DFT results

When a Ga atom (neighbours O at 1.84, 1.87 and 1.87 Å; H at 1.56 Å; nearest metal Zn at 3.14 Å; 1.56 Å from the defect) at an O vacancy holding one H (charge -1; as H on metal; the missing O was bonded to 1 In and 2 Ga; nearest metals Ga at 1.6 Å, In at 2.3 Å, Ga at 2.6 Å, Zn at 3.5 Å and Ga at 3.5 Å) in low-density a-InGaZnO4 (ρ = 5.53 g/cm³) is calculated with r2SCAN ΔSCF (remark: not checked against measurements; a learned potential made the glass; metals trap two of the electrons, and in HSE06 such forms are almost never as stable as charge +1; includes a lasting rearrangement of the glass; without the cell's charged background, about 0.2 eV higher per unit of positive charge), the ΔBE(Ga 2p) relative to the Ga mean in the defect-free film is 0.05 eV.